Simulation summary

amorphous oxide of In and Ga in the atomic ratio 1:5, O atom (bonded to 3 Ga; 2.46 Å from the defect) at an O vacancy with two H 3.9 and 4.1 Å away (charge 0; as two H on metals; the missing O was bonded to 3 Ga; the metals nearest to the vacant site are Ga at 2.1 Å, Ga at 2.1 Å, Ga at 2.8 Å, Ga at 2.9 Å and Ga at 2.9 Å) by LAK on r2SCAN geometries (remark: such values missed their lab check; a learned potential made the glass; includes a lasting rearrangement of the glass) -> ¹⁷O quadrupolar coupling constant C_Q 5.20 MHz
amorphous In-Ga oxide (In:Ga = 2:1), O atom (bonded to 1 In and 2 Ga; 3.37 Å from the defect) at an O vacancy (charge +2; the missing O was bonded to 2 In and 2 Ga; nearest metals In at 2.1 Å, Ga at 2.2 Å, In at 2.2 Å, Ga at 2.5 Å and Ga at 3.7 Å) by HSE06 on r2SCAN geometries (remark: such values missed their lab check; a learned potential made the glass) -> ¹⁷O quadrupolar coupling constant C_Q 3.15 MHz
amorphous Ga-Zn oxide (Ga:Zn = 1:1), O atom (bonded to 1 Ga and 2 Zn at 1.85 to 1.89 Å), defect-free, quenched sample 3 by DFT-r2SCAN (remark: such values missed their lab check; a learned potential made the glass) -> ¹⁷O quadrupolar coupling constant C_Q 3.56 MHz, asymmetry parameter η of the electric field gradient tensor 0.54
amorphous In-Ga-Zn oxide (In:Ga:Zn = 1:3:6), O atom (bonded to 1 Ga and 2 Zn; 2.74 Å from the defect) at interstitial H (charge +1; as a hydroxyl; nearest metals Zn at 2.3 Å, Ga at 2.5 Å, Ga at 2.6 Å, Zn at 2.7 Å and Ga at 3.1 Å) by HSE06 on r2SCAN geometries (remark: such values missed their lab check; a learned potential made the glass) -> ¹⁷O quadrupolar coupling constant C_Q 5.23 MHz
amorphous oxide of Ga and Zn in the atomic ratio 5:1, O atom (bonded to 3 Ga; 2.71 Å from the defect) at an O vacancy holding two H (charge +2; as one H on metal and a hydroxyl; the missing O was bonded to 2 Ga and 1 Zn; nearest metals Ga at 1.8 Å, Ga at 2.1 Å, Zn at 2.5 Å, Ga at 2.9 Å and Ga at 3.1 Å) by HSE06 on r2SCAN geometries (remark: such values missed their lab check; a learned potential made the glass) -> ¹⁷O quadrupolar coupling constant C_Q 6.00 MHz
amorphous oxide of Ga and Zn in the atomic ratio 2:1, O atom (bonded to 2 Ga and 2 Zn at 1.88 to 2.26 Å), non-defective cell, melt-quench realization 6 by HSE06 on r2SCAN geometries (remark: such values missed their lab check; a learned potential made the glass) -> ¹⁷O quadrupolar coupling constant C_Q 2.53 MHz